r²SCAN gives BaZnAl4Si2 in R3m a mean atomic volume of 22 Å³/atom.

HSEsol gives orthorhombic InVO4 in Cmcm, No. 63 a calculated smallest valence-to-conduction band separation at the same k-point of 4.88 eV, a calculated fundamental gap including spin–orbit effects of 4.88 eV, a density ρ of 4.80 g/cm³ and an energy above the convex hull of competing phases of -36 meV/atom. In experiments on InVO4 (phase not stated), the density is 4.61 g/cm³ (crystalline phase).

r²SCAN predicts that monoclinic RbCu2PaS4 in C2/m, No. 12 has a density ρ of 4.89 g/cm³, an energy above the convex hull of competing phases of -84 meV/atom and an E_coh of 4.66 eV/atom.

r²SCAN gives NbVO5 in P4/n a K_0 of 42 GPa.

r²SCAN predicts that Zr3AsN3 in P-31m has a magnetic moment per atom of 0.0 μ_B/atom.

PBEsol predicts that tetragonal RuIr2Al2Si in P4mm, No. 99 has a magnetic moment per atom of 0.0 μ_B/atom.

r²SCAN gives orthorhombic NiTi11O24 in Pmmm, No. 47 a density ρ of 4.36 g/cm³, an energy above the convex hull of competing phases of 34 meV/atom and an E_coh of 6.54 eV/atom.

an estimate of Ce³⁺'s light (r2SCAN+U ΔSCF and a learned potential's force constants) predicts that tetragonal LiBaMgGaSiN4 in I-4, No. 82 (site: Ba1) has an estimated ΔE_Stokes(Ce³⁺) of 0.18 eV and an est. emission FWHM per band (Ce³⁺ doublet, 300 K) of 172 meV.

r2SCAN+rVV10 predicts that orthorhombic NbVPt4 in Pmmm, No. 47 has a calculated VBM–CBM gap of 0.0 eV.

r²SCAN gives a (0 0 1)-oriented surface of monoclinic V3S4 in C2/m, No. 12 (remark: on the first side of (001), next to V, at a higher saddle than the lowest, with the bond at 1.82 Å) an energy of the N2 dissociation transition state with the r2SCAN functional of 0.91 eV.

r2SCAN+rVV10 predicts that sudburyite (PdSb) in P63/mmc has a density ρ of 9.31 g/cm³, an energy above the convex hull of competing phases of -28 meV/atom, an E_coh of 4.05 eV/atom and a density of states at the Fermi level of 0.40 per eV per atom. In the lab, it shows a density of 9.41 g/cm³ (sudburyite, calculated from X-ray cell).

r²SCAN gives trigonal AgTa4S8 in P3m1, No. 156 an enthalpy of formation of -1.0 eV/atom.

PBEsol against the same mixture relaxed again predicts that cubic Fe7Ni8Ge8 in F-43m, No. 216 (compare: mixture) has a PBEsol energy relative to the mixture of competing phases of 242 meV/atom.

r²SCAN predicts that triclinic Gd8Si4O19 in P1, No. 1 has a calculated VBM–CBM gap of 2.6 eV.

r2SCAN+rVV10 gives monoclinic B7O2N5F2 in P2_1, No. 4 a magnetic moment per atom of 0.0 μ_B/atom.

r²SCAN predicts that hexagonal Zr6IrGa2 in P-62m, No. 189 has a magnetic moment per atom of 0.0 μ_B/atom.